Simulation summary

With r2SCAN, we obtain for the (210) surface of Os2TiAl [P4/mmm] a surface energy of 3.07 J/m2.

Calculations on orthorhombic Li4La3Pt4 [Immm, orthorhombic] with r2SCAN yield a bulk modulus of 66 GPa.

With r2SCAN, we obtain for tetragonal BeGa2GeN4 [I-42m, tetragonal] a formation energy of -0.68 eV/atom.

With PBEsol, we obtain for the (10-11) surface of NiAs-type ScTe [P63/mmc] a surface energy of 0.87 J/m2.

With r2SCAN, we obtain for monoclinic Mg5Hf7Zr2N14(171) [C2/m, monoclinic] a work function of 2.17 eV.

With r2SCAN, we obtain for orthorhombic Sc3NbB6 [Amm2, orthorhombic] a calculated band gap of 0.00 eV.

With HSE06, we obtain for tetragonal BaHCl (barium hydride chloride) [P4/nmm, tetragonal] a calculated least direct gap of 4.44 eV and a calculated band gap with spin-orbit coupling of 4.44 eV.

Calculations on rhombohedral ScAl(BO3)2 [R-3, rhombohedral] (temperature: 300, grain: 20) with r2SCAN yield a lattice thermal conductivity along c at 300 K by the Boltzmann equation in r2SCAN of 19.28 W/(m K).

With DD-r²SCANH with spin-orbit coupling, we obtain for orthorhombic ZrSn3O8 [Pmn21, orthorhombic] a calculated band gap of 4.21 eV.

Calculations on trigonal SiC (carborundum) [P3m1, trigonal] with HSE06 yield a calculated band gap of 1.07 eV. In experiments on SiC (3C), the band gap is 2.3 eV (indirect; same value listed for 0 K and room temperature).

With r2SCAN, we obtain for rhombohedral KZrS2(0001) [R-3m, rhombohedral] a surface energy of 0.54 J/m2.

Calculations on monoclinic Na3CaFe2(PO4)3 [C2/m, monoclinic] with r²SCAN+U yield a shear modulus of 45 GPa and a Young's modulus of 116 GPa.